| Crystal | Case | Theory | R(P-Ge) in the transition-state geometry, new bond [angstrom] | R(H-Ge) in the transition-state geometry, new bond [angstrom] | TS bond length of the P–H bond that is cleaved [angstrom] | Lower bound on the imaginary frequency of the transition state [cm⁻¹] |
|---|---|---|---|---|---|---|
| clean silicon (001) surface with a 2×1 reconstruction | reaction PH3(g) → PH2* + H* (dissociative adsorption) at the two atoms of one dimer (bare Ge and bare Ge), A = 2.36 nm² per surface cell | r²SCAN+rVV10 | 2.35 | 1.94 | 1.65 | 912 |
| H-covered Ge(110) surface, apart from the reacting sites | reaction PH3(g) → PH2* + H* (dissociative adsorption) at two bonded surface atoms (bare Ge and bare Ge), A = 1.36 nm² per surface cell | r²SCAN+rVV10 | 2.34 | 1.94 | 1.67 | 895 |